{"formula": "LaAuGaAl2", "sg": "Imm2", "case": "(1 0 0) slab, 6.5 Å slab", "xc": "r²SCAN+SOC", "remark": "doubtful", "average DOS within approximately ±0.2 eV of the Fermi level [states/eV per atom]": 0.448}
{"formula": "MgZn2-type KAg2", "case": "(10-10) slab, 14.9 Å slab", "xc": "PBEsol", "average DOS within approximately ±0.2 eV of the Fermi level [states/eV per atom]": 0.304}
{"formula": "MgYPd", "sg": "Pnma", "case": "(0 0 1) slab, 17.1 Å slab", "xc": "PBEsol", "average DOS within approximately ±0.2 eV of the Fermi level [states/eV per atom]": 0.742}
{"formula": "MgPtCuIn", "sg": "F-43m", "xc": "r²SCAN+SOC", "average DOS within approximately ±0.2 eV of the Fermi level [states/eV per atom]": 0.283, "average Fermi velocity [10⁵ m/s]": 11.29}